Simulation summary

K3La3S3TeSe2 in Cm by N12 → orientationally averaged effective hole mass (harmonic average) 0.898 m₀, alloy formation enthalpy from the R3m parent compounds KLaSSe and KLaSTe 4.301 meV/atom